At the r2SCAN meta-GGA level, a (171) slab of La2Sn5 (No. 65) shows a surface energy of 0.6 J/m2.